Computed values

Compound & Space group & System & Theory & Result \\
\hline
Au2ZrAl & Pmmn & (011) surface & r²SCAN & WF 4.65 eV \\
ordered Ga$_{0.75}$Al$_{0.25}$Sb & P$\bar{4}$3m & - & the RPA on formation and cohesion (on r2SCAN's orbitals) & atomisation energy per atom within the random phase approximation (RPA) 3.05 eV/atom; ΔE$_f$^RPA -0.255 eV/atom \\